Computed values

When neutral Te on the Pb site (site 4 of 4) in ordered PbS0.125Te0.875 in P-1 (32-atom supercell, elemental reference states) is calculated with SOGGA (remark: doubtful: it includes the strain energy of another functional's geometry), the formation energy E_f is 1.65 eV.
When PbSn3Te3Se in Amm2 is calculated with PBEsol (remark: doubtful: the cell and its end members may not have kept one structure), the mixing enthalpy with respect to Cmmm PbSn3Te4 and Cmmm PbSn3Se4 is 7.768 meV/atom.
When Hf substituting for Y in LaYRu2Zn in Cm (1 in 6) is calculated with PBEsol, the density of states within about 0.4 eV of the Fermi energy is 0.777 states/eV per atom.
We ran WC on CoPtCu4 in P-3m1 and found that its magnetic moment per atom is 0.25 Bohr magnetons per atom.
We ran HSE03 on a (100)-oriented TiSi2C3 surface in Imm2 (9.4 Å slab) and found that its calculated minimum vertical band gap is 1.569 eV.
When a (110)-oriented Sc5Co surface in C2/m (12.4 Å slab) is calculated with HSE06, the electron work function is 2.84 eV.
When a neutral Ag-site vacancy in AgSnF6 in P-1 (32-atom supercell, elemental reference states) is calculated with PBEsol, the formation energy E_f is 3.47 eV.
We ran HSE06 on a neutral Cd vacancy (site 4 of 6) in MgCd3S3Te in Cm (32-atom cell) and found that its calculated largest energy gap near the Fermi level is 1.925 eV and its calculated E_gap (HOMO-LUMO) is 1.925 eV.
We ran r2SCAN on Ga incorporated on the Fe sublattice in YFe2O4 in P2/m (sublattice concentration 1/8) (remark: doubtful: the moment doesn't fit the electron count, so bands are partly filled on this k-mesh) and found that its total spin moment m_s of the cell is 4.739 μB and its largest single-site spin moment (m_max) is 3.693 μB.
When a (001)-oriented RbNaMgO2 surface in C2/c (4.6 Å slab) is calculated with r2SCAN+D3(BJ), the surface formation energy is 0.90 J m⁻².
When Ag incorporated on the Sn sublattice in CaSn2Br6 in C2/m (sublattice concentration 1/6) is calculated with PET-OMat-S (machine-learned potential) (remark: doubtful: it includes the strain energy of another functional's geometry), the substitutional energy is 1.53 eV.
We ran HISS+SOC on a (11-20)-oriented CaLa2P surface in R-3m (6.0 Å slab) and found that its calculated bandgap energy is 0.00 eV.
We ran MS2 on Pd incorporated on the Ge sublattice in scheelite-type zirconium orthogermanate (sublattice concentration 1/4) (remark: doubtful: it includes the strain energy of another functional's geometry) and found that its substitutional energy is 4.77 eV.
We ran r2SCAN+D3(BJ) on a free-standing 2D crystal of ordered W0.5Mo0.5S2 in Cmm2 (4-layer stack) and found that its cleavage energy is 0.45 J m⁻².
We ran N12 on Al substituting for Ga (site 2 of 2) in Sc9Ga3O2 in P-3m1 (1 in 6) (remark: doubtful: it includes the strain energy of another functional's geometry) and found that its substitutional energy is 0.41 eV.
When MgAgInSe3 in Cm is calculated with PET-OMat-S+D3(BJ) (machine-learned potential), the volume per atom is 27.1 Å³/atom.